Q: What does r2SCAN meta-GGA give for tetragonal AuPdCs2Cl5 [P4/mmm, no. 123]?
A: The conduction-band effective mass is 0.32 m₀.

Q: What does r2SCAN meta-GGA give for monoclinic VSiN3 [Cc, no. 9]?
A: The E_f is -0.88 eV atom⁻¹.

Q: What does r2SCAN meta-GGA give for orthorhombic Cu2Y [Imma, no. 74]?
A: The theoretical density is 6.78 g/cm³, the E_compound − E_competing phases is -16 meV atom⁻¹, the E_coh is 4.21 eV atom⁻¹ and the density of states at the Fermi level is 0.61 per eV per atom.

Task: estimate the r2SCAN meta-GGA result for trirutile magnesium tantalate.
Answer: theoretical density 7.81 g/cm³ and E_coh 6.99 eV atom⁻¹

Q: What does r2SCAN+rVV10 give for tetragonal Ir4NdB4 [P42/n, no. 86]?
A: The ħω_p (max) is 3.59 eV and the plasma frequency anisotropy ωp,max/ωp,mid is 2.1.

Q: What does r2SCAN+D4 give for trigonal bismuth chloride [P-31c, no. 163]?
A: The DOS effective mass of electrons mde is 1.08 m₀, the minimum interband spacing to the next-higher band over near-edge electron states is 0.00 eV, the lightest principal electron mass is 0.41 m₀, the effective electron mass mn* in the direction of largest mass is 0.74 m₀, the energy separation to the next conduction band at the CBM is 0.00 eV and the valence-band DOS effective mass is 0.59 m₀.

Q: What does HSE06 hybrid DFT give for CuHgSI [Pna21]?
A: The calculated electronic band gap is 1.75 eV.

Q: What does r2SCAN meta-GGA give for monoclinic GaCaF5 [C2/c, no. 15]?
A: The theoretical density is 3.48 g/cm³, the E_compound − E_competing phases is -2 meV atom⁻¹ and the E_coh is 4.81 eV atom⁻¹.

Q: What does r2SCAN+rVV10 give for orthorhombic Hg2SiO4 [Fddd, no. 70]?
A: The hole effective mass in the heaviest direction is 5.98 m₀, the splitting between the top two valence bands at the VBM is 0.61 eV, the minimum interband spacing to the next-higher band over near-edge electron states is 2.56 eV, the smallest separation ΔE_min to the next band for near-edge hole states is 0.30 eV, the energy separation between the CBM and the opposite-spin conduction band edge is 0.00 eV and the splitting between the spin-up and spin-down valence band maxima is 0.00 eV.

Q: What does r2SCAN meta-GGA give for monoclinic HfCrKS4 [P2/m, no. 10]?
A: The magnetization M is 0.00 Bohr magnetons per atom.

Q: What does PBEsol, harmonic give for rhombohedral Zr7B10N2 [R-3m, no. 166]?
A: The lowest zone-centre optic phonon wavenumber calculated with PBEsol (negative when imaginary) is 86 1/cm, the ω_max(Γ) (PBEsol, no NAC) is 779 1/cm, the lowest phonon frequency at cell-doubling q-points (PBEsol, negative if imaginary) is 44 1/cm, the PBEsol frequency of the most unstable phonon mode (negative, or 0 if no mode is unstable) is 0 1/cm, the maximum lattice vibrational frequency at the PBEsol level is 785 1/cm and the average phonon frequency (PBEsol) is 459 1/cm.

Task: estimate the RPBE result for Mo6IrSi [Pm-3] (compare: mixture).
Answer: RPBE equilibrium volume 15.38 Å³ per atom and ΔEf (RPBE) -0.212 eV atom⁻¹

Task: estimate the r2SCAN+rVV10 result for CsRh2Sb2 [I4/mmm].
Answer: magnetization M 0.00 Bohr magnetons per atom

Q: What does r2SCAN+rVV10 give for orthorhombic ScLu2Se4 [Cmmm, no. 65]?
A: The volume per atom is 24.2 Å³ per atom.

Q: What does r2SCAN meta-GGA give for L12 Fe3Ge?
A: The current spin polarization is 85 %, the smallest unscreened plasma frequency for any polarisation direction is 5.43 eV, the maximum plasma frequency over all directions is 5.43 eV, the ρλ figure of merit is 11.7 10⁻¹⁶ Ω m², the product of bulk resistivity and mean free path along the most favourable axis is 11.7 10⁻¹⁶ Ω m² and the worst-axis ρλ product is 11.7 10⁻¹⁶ Ω m².

Task: estimate the r2SCAN+rVV10 result for orthorhombic ZrThN2I2 [Pmmn, no. 59].
Answer: E_f -1.84 eV atom⁻¹